Computed values

Ga-site Si with added H close to the a-Al2O3/a-InGaZnO4 interface (in the amorphous InGaZnO4, 2.1 Å away from interface 1) was studied in r²SCAN (remark: one site in one model; includes a wider rearrangement of the stack; not checked against measurements), where its binding energy (positive if bound) relative to interstitial H 4.7 Å into the amorphous InGaZnO4 (Fermi level at the VBM of amorphous InGaZnO4) equals 0.24 eV, its binding energy (positive if bound) relative to interstitial H 4.7 Å into the amorphous InGaZnO4 (Fermi level at mid-gap of amorphous InGaZnO4) equals 0.24 eV and its binding energy (positive if bound) relative to interstitial H 4.7 Å into the amorphous InGaZnO4 (Fermi level at the CBM of amorphous InGaZnO4) equals 0.24 eV.